Within r²SCAN, an O atom (bonded to 1 In and 3 Zn at 2.00 to 2.14 Å) in low-density a-InGaZnO₄ (ρ = 5.53 g/cm³) (melt-quench model no. 1, without defects) (remark: such values missed their lab check; a learned potential made the glass) is found to have a nuclear quadrupole coupling constant C_Q of ¹⁷O of 3.13 MHz and an electric field gradient asymmetry parameter of 0.53.